Calculated properties

r2SCAN's bands fitted to HSE06's (with spin-orbit coupling) predicts that TeSe [P1, triclinic] has a HSE06 band gap of the underlying bands, including spin–orbit coupling of 0.86 eV.

phonons alone in r2SCAN, at 300 K predicts that Ta<sub>5</sub>W<sub>5</sub>Mo<sub>2</sub> [P4/mmm, tetragonal] has a r2SCAN electron mean free path at room temperature of 19.6 nm.

r²SCAN predicts that Sr<sub>3</sub>MoO<sub>6</sub> [Cmc2<sub>1</sub>, orthorhombic] has a highest piezoelectric coupling k² for thickness-shear vibration of 3.6 %.

at 0 K, r2SCAN+rVV10 predicts that KNdGeS<sub>4</sub> [P2<sub>1</sub>, monoclinic] has a max. clamped EO coefficient r<sub>ij</sub> of 3.11 pm/V, a clamped n³r along the optimal direction of 32.8 pm/V and a best-direction ratio of clamped n³r to the dielectric constant along the field of 2.95 pm/V.

r2SCAN+rVV10 gives SnSiTe3 [C2/m] a modulus of rigidity (G) of 13 GPa and a Young's modulus E of 33 GPa.

phonons alone in r2SCAN, at 300 K predicts that ScNiSi [Pnma, orthorhombic] has a r2SCAN electron mean free path at room temperature of 5.3 nm.

r²SCAN predicts that Y<sub>2</sub>MgS<sub>3</sub> [P-3m1, trigonal] has a phonon-limited resistivity at room temperature along the most conductive direction (r2SCAN, with any spin-orbit correction) of 37.78 μΩ-cm.

r²SCAN gives Rb2PdF5 [P4/mmm] a magnetic moment per atom of 0.0 μB per atom.

Boltzmann equation in r2SCAN predicts that Ba3W2O9 [R-3c] has a Wigner coherence term as a fraction of the total lattice thermal conductivity at room temperature (r2SCAN, Boltzmann transport) of 24.64 %, a highest-to-lowest directional ratio of lattice thermal conductivity κ<sub>l</sub> at room temperature obtained by solving the BTE with r2SCAN force constants of 1.27, a lowest principal lattice thermal conductivity at room temperature from the phonon Boltzmann equation with r2SCAN force constants of 1.32 W/m-K, an average phonon linewidth-to-frequency ratio at room temperature from the Boltzmann transport equation with r2SCAN of 3.94 % and a r2SCAN BTE lattice thermal conductivity at room temperature, averaged over x, y and z of 1.44 W/m-K.

Boltzmann equation in r2SCAN+rVV10 gives CuPt-ordered GaAlAs<sub>2</sub> a Wigner coherence term as a fraction of the total lattice thermal conductivity at room temperature (r2SCAN, Boltzmann transport) of 0.15 %, a highest-to-lowest directional ratio of lattice thermal conductivity κ<sub>l</sub> at room temperature obtained by solving the BTE with r2SCAN force constants of 1.17, a lowest principal lattice thermal conductivity at room temperature from the phonon Boltzmann equation with r2SCAN force constants of 39.65 W/m-K, an average phonon linewidth-to-frequency ratio at room temperature from the Boltzmann transport equation with r2SCAN of 0.33 % and a r²SCAN+rVV10 κ<sub>l</sub>,avg at room temperature of 44.0 W/m-K. As measured, Al0.5Ga0.5As (alloy, F-43m) has a thermal conductivity of 11 W/(m K) (alloy).

Boltzmann equation in the hybrid HSE06, with K's mass set to 156 gives K2HfO3 [P63/mcm] (temperature: 300, mass of: K, mass: 156.0) a wave-like tunneling fraction of κ<sub>L</sub> at room temperature from the HSE06 Boltzmann transport equation with one element's atomic mass altered of 8.78 %, a relative contribution of four-phonon processes to the scattering of heat-carrying modes at room temperature, from the HSE06 Boltzmann transport equation with the atomic mass of one element modified of 9.3 %, a 50% heat accumulation mean free path Λ<sub>50</sub> at room temperature from the Boltzmann transport equation (HSE06, mass substitution on one element) of 17.1 nm, an a-axis lattice thermal conductivity at room temperature (BTE, HSE06, atomic mass of one element modified) of 3.84 W/m-K, a lattice thermal conductivity along the b axis at room temperature from the Boltzmann transport equation in HSE06 with the atomic mass of one element changed of 3.84 W/m-K and a c-axis κ<sub>L</sub> at room temperature (HSE06, phonon BTE, one element's mass modified) of 2.38 W/m-K.

AMSET without the carriers' screening of phonons (r2SCAN's bands fitted to HSE06's, with spin-orbit coupling) predicts that MgCN2 [R-3m] has a polar optical phonon (POP) fraction of intrinsic hole scattering at 600 K of 97 %, a thermoelectric power factor (PF) anisotropy ratio, best/worst axis, with hole doping optimized for the best axis (AMSET, T = 600 K) of 1.2, a p-type PF_max (AMSET, best axis, 600 K) of 5.1 μW/(cm K²), a p-type conductivity at p = 10¹⁹ cm⁻³ and 600 K (AMSET) of 3 S/cm and a μ<sub>p</sub> from AMSET at 600 K and 10¹⁹ holes/cm³ of 2 cm²/(V s).

HSE06 gives Sr<sub>2</sub>Ga<sub>2</sub>O<sub>5</sub> [Pbca, orthorhombic] a theoretical bandgap energy of 4.8 eV.

r²SCAN gives Mn6Ni16As7 [Fm-3m] a theoretical density of 8.33 g cm⁻³, an energy relative to competing phases of 4 meV per atom, an E<sub>coh</sub> of 4.23 eV/atom and a total density of states (TDOS) at E<sub>F</sub> of 0.42 per eV per atom.

r2SCAN, quasi-harmonic to first order gives Hf<sub>3</sub>Zr<sub>2</sub>Si<sub>4</sub> [P4<sub>1</sub>2<sub>1</sub>2, tetragonal] an average linear CTE at room temperature (r2SCAN) of 7.5 10⁻⁶/K, a linear thermal expansivity α averaged from 300 K to 1000 K using the r2SCAN meta-GGA of 8.1 10⁻⁶/K, a r2SCAN-calculated mean Grüneisen constant at room temperature of 1.56 and a constant-volume thermal pressure coefficient at room temperature from the r2SCAN functional of 3.27 MPa/K.

Boltzmann equation in r2SCAN, with Mg's mass set to 96 gives Mg<sub>2</sub>GaSbO<sub>6</sub> [R3, rhombohedral] (temperature: 300, mass of: Mg, mass: 96.0) a relative coherence contribution to the lattice thermal conductivity at room temperature (BTE, r2SCAN, one element's mass changed) of 2.72 %, a four-phonon contribution to the total scattering rate of heat-carrying phonons at room temperature with one element's mass modified (BTE, r2SCAN) of 4.4 %, a Λ<sub>50</sub> at room temperature (phonon BTE, r2SCAN, mass of one element changed) of 70.6 nm, a lattice thermal conductivity along the a axis at room temperature from the Boltzmann transport equation in r2SCAN with the atomic mass of one element changed of 10.04 W/m-K, a r2SCAN lattice thermal conductivity κ<sub>lat</sub> in the b direction at room temperature from the Boltzmann transport equation with one element's mass altered of 10.04 W/m-K and a r²SCAN Boltzmann transport lattice thermal conductivity κ<sub>lat</sub> along c at room temperature with an artificial mass for one element of 9.61 W/m-K.

HSE06 with spin-orbit coupling where it matters, averaged at 300 K, over all directions predicts that AgCdInSe3 [Cm] has an average hole effective mass (HSE06) of 0.53 mₑ.

r2SCAN+rVV10, with independent particles gives neodymium diantimonide [Cmce, orthorhombic] an Im(ñ) of the film at 193 nm of 2.26, a n (film, λ = 193 nm) of 1.14 and an absorber thickness for OD = 3 at λ = 193 nm of 49 nm.

r²SCAN predicts that Fe<sub>5</sub>Ge [P-3m1, trigonal] has a maximum atomic magnetic moment μ<sub>max</sub> of 2.79 Bohr magnetons, a μ_0M_s of 2.09 T, a magnitude of the spin polarization at the Fermi level of 47 % and an energy advantage of parallel spin alignment over the best alternative arrangement of 66 meV per magnetic atom.

r²SCAN predicts that monoclinic AlNbO4 [C2/m] has a high-frequency dielectric constant of 3.90, a lowest optical phonon frequency at Γ of 125 cm⁻¹ and a maximum phonon frequency ω<sub>max</sub> at Γ (with NAC) of 1041 cm⁻¹.

Boltzmann equation in r2SCAN gives Gd<sub>3</sub>AlO [P4/mbm, tetragonal] (temperature: 300) an average phonon linewidth-to-frequency ratio at room temperature from the Boltzmann transport equation with r2SCAN of 1.83 % and a Wigner coherence term as a fraction of the total lattice thermal conductivity at room temperature (r2SCAN, Boltzmann transport) of 2.59 %.

r²SCAN predicts that Pt<sub>2</sub>HfIn [Fm-3m, cubic] has a magnetic moment per atom of 0.0 μB per atom.

r²SCAN gives Ba<sub>3</sub>NF<sub>3</sub> [Pm-3m, cubic] a theoretical density of 4.77 g cm⁻³, an energy relative to competing phases of 131 meV per atom and an E<sub>coh</sub> of 4.70 eV/atom.

r²SCAN gives Mn3AsH [P4/mmm] a bulk modulus K of 91 GPa.